Calculated properties

When the (100) facet of MnPd$_{2}$Ga (I4/mmm) (5.9 Å film) is calculated with r²SCAN, the surface formation energy is 1.5 J/m^2.

We ran r2SCAN+rVV10 on the (001) facet of TaNiGe (Pnma) (14.2 Å film) and found that its surface formation energy is 2.9 J/m^2.

When the (11-20) facet of BaIrAlO$_{6}$ (P312) (5.1 Å film) is calculated with PBEsol, the surface formation energy is 0.6 J/m^2.

When the (10-11) facet of YCr$_{2}$O$_{6}$ (P-31m) (12.7 Å film) is calculated with PET-OMat-S (machine-learned potential), the surface formation energy is 0.3 J/m^2.

We ran PET-MAD-S 1.6 (machine-learned potential) on the (110) facet of fcc RuH (8.4 Å film) and found that its surface formation energy is 2.6 J/m^2.

When the (100) facet of Mg$_{3}$Hg$_{2}$Se$_{5}$ (I-4m2) (6.4 Å film) is calculated with MS1 (remark: doubtful: it includes the strain energy of another functional's geometry), the surface formation energy is 0.4 J/m^2.

We ran r2SCAN+SOC on the (100) facet of CaScTiPt$_{2}$ (I-4m2) (10.9 Å film) and found that its surface formation energy is 1.4 J/m^2.

When the (100) facet of RbKPtTe$_{2}$ (Imm2) (6.0 Å film) is calculated with PBEsol, the surface formation energy is 0.7 J/m^2.

We ran MACE-MPA-0+D3(BJ) (machine-learned potential) on the (11-20) surface of KHBr2 (P63/mmc) (10.2 Å film) and found that its surface formation energy is 0.2 J/m^2.

We ran PBEsol on the (110) facet of CaMg$_{2}$Y$_{3}$ (P4/mmm) (5.3 Å film) and found that its surface formation energy is 0.9 J/m^2.

We ran rev-vdW-DF2 on the (100) surface of In2GaAs3 (Cmc21) (12.3 Å film) (remark: doubtful: it includes the strain energy of another functional's geometry) and found that its surface formation energy is 0.5 J/m^2.

When the (001) surface of Rb2TlBr3 (Immm) (14.3 Å film) is calculated with r²SCAN, the surface formation energy is 0.2 J/m^2.